DFT results

HgP2 (space group Pna21), (100) surface, 9.8 Å film by GGA-PBEsol -> surface formation energy 0.40 J/m2
monoclinic SrSc<sub>2</sub>Te<sub>4</sub> (space group P2<sub>1</sub>/m, monoclinic), Ag<sub>Sr</sub>, 1-in-4 replacement by GGA-PBEsol -> energy of substitution 3.93 eV
Hf4NiSi (space group P4/mcc), Al substituting for Ni, 1 in 4 by SG4 -> D(E) averaged from about 0.4 eV below to about 0.4 eV above E<sub>F</sub> 0.931 states/eV per atom
Rb2ReCl6 (space group Fm-3m) by r²SCAN (remark: not the ground state) -> average volume per atom 28.2 Å³/atom
tetragonal Nb<sub>2</sub>Pd (space group P4/nmm, tetragonal), Ta<sub>Nb</sub> (next to 13 Nb and 1 Pd), 1-in-16 replacement by PET-OMat-S (machine-learned potential) -> energy of substitution -0.03 eV
triclinic Na<sub>2</sub>H<sub>4</sub>NiSe<sub>2</sub>O<sub>10</sub> (space group P-1, triclinic), Nb<sub>Se</sub>, 1-in-4 replacement by LDA+U -> net spin magnetic moment per cell 3 Bohr magnetons, maximum site-projected spin moment 1.720 Bohr magnetons
tetragonal RhCo<sub>2</sub>Ni<sub>2</sub>Al<sub>5</sub>(110) surface (space group P4/mmm, tetragonal), film thickness 6.1 Å by HSE06 -> D(E) averaged from about 0.2 eV below to about 0.2 eV above E<sub>F</sub> 0.291 states/eV per atom, maximum site-projected spin moment 1.578 Bohr magnetons
orthorhombic PdAg<sub>2</sub> (space group Pnma, orthorhombic) by WC -> theoretical energy gap 0.00 eV
Mo4BSi (space group P4/mcc), (101) surface, 9.2 Å film by HSE12s -> theoretical energy gap 0.00 eV
monoclinic Sn<sub>4</sub>Si<sub>4</sub>CGe<sub>7</sub> (space group Pm, monoclinic), neutral V<sub>Si</sub> (site 3 of 4), 32 atoms/cell by HSE06 -> D(E) averaged from about 0.4 eV below to about 0.4 eV above E<sub>F</sub> 0.174 states/eV per atom
trigonal Ge<sub>2</sub>As<sub>2</sub>Te<sub>5</sub> (space group P-3m1, trigonal), Bi<sub>As</sub>, 1-in-8 replacement by rev-vdW-DF2 -> theoretical maximum gap around the Fermi energy 0.268 eV, theoretical energy gap between occupied and unoccupied states 0.268 eV
SrCa5O6 (space group C2/m), Bi substituting for Ca (site 1 of 3), 1 in 15 by r2SCAN+D4 -> net spin magnetic moment per cell 1 Bohr magnetons, maximum site-projected spin moment 0.192 Bohr magnetons
Zr4PtCu (space group I422), (100) surface, 13.3 Å film by HSE06 (remark: doubtful: it includes the strain energy of another functional's geometry) -> surface formation energy 1.87 J/m2
orthorhombic Al<sub>2</sub>Se<sub>3</sub> (aluminium selenide) (space group Imm2, orthorhombic), (110) face, film thickness 7.3 Å by PET-OMat-S (machine-learned potential) -> surface formation energy 0.35 J/m2
Zr<sub>2</sub>TiPdTe<sub>8</sub>, neutral V<sub>Te</sub> (site 6 of 8) in a sheet, 36 atoms/cell by LDA (remark: doubtful) -> workfunction 4.95 eV
rhombohedral Ru<sub>3</sub>Rh<sub>3</sub>Co (space group R3m, rhombohedral) by MACE-MPA-0 (machine-learned potential) (remark: without LO-TO splitting) -> highest Γ-point phonon frequency 249 cm⁻¹
orthorhombic CaY<sub>2</sub>Se<sub>4</sub> (space group Imma, orthorhombic) by GGA-PBEsol -> m<sub>e</sub>* 0.37 mₑ
monoclinic MgCdHgS<sub>3</sub> (space group Cm, monoclinic), neutral V<sub>Hg</sub> (site 2 of 2), 24 atoms/cell by r2SCAN+D4 (remark: doubtful: the moment doesn't fit the electron count, so bands are partly filled on this k-mesh) -> net spin magnetic moment per cell 1.679 Bohr magnetons, maximum site-projected spin moment 0.379 Bohr magnetons
orthorhombic CuZn<sub>3</sub>Ga (space group Cmcm, orthorhombic) by LDA -> D(E) averaged from about 0.2 eV below to about 0.2 eV above E<sub>F</sub> 0.211 states/eV per atom
tetragonal Co<sub>3</sub>Ni<sub>2</sub>Si<sub>5</sub>(110) surface (space group P4/mmm, tetragonal), film thickness 5.9 Å by r²SCAN -> theoretical energy gap 0.00 eV
Zr6SnBi2 (space group P31m), neutral Bi-on-Zr antisite (4-fold site), 27-atom cell, from the pure elements by r²SCAN -> defect formation enthalpy ΔH<sub>f</sub> 2.51 eV
tetragonal SrInBi<sub>2</sub> (space group P4/mmm, tetragonal), neutral Sr<sub>In</sub>, 32-atom supercell, elemental reference states by PET-OMat-S (machine-learned potential) -> defect formation enthalpy ΔH<sub>f</sub> -0.83 eV
B11 TiAg (space group P4/nmm), (101) surface, 5.4 Å film by GGA-PBEsol -> surface formation energy 1.79 J/m2
tetragonal ordered Sr<sub>0.25</sub>Ca<sub>0.75</sub>ZrO<sub>3</sub> (space group P-42m, tetragonal) by r2SCAN0 -> theoretical energy gap 6.55 eV